DFT results

Calculations on Ge10Se3 [Im-3] with r²SCAN+rVV10 yield an average volume per atom of 23 Å^3/atom.